DFT results

Formula & Space group & Functional & Remark & Excess enthalpy over a mechanical mixture of R3 Na2YAgI6 and R3 Na2YAgBr6 [meV per atom] \\
\hline
triclinic Na2YAgI2Br4 & P1 & DFT-PBEsol & doubtful: the cell and its end members may not have kept one structure & -2.995 \\